First-principles data

## chromium silicide (CrSi2) (space group P6_422, hexagonal)
DFT-PBEsol results
mean electron mass: 0.80 electron masses
measured: electron mass = 20.2 m_e (C40, density-of-states)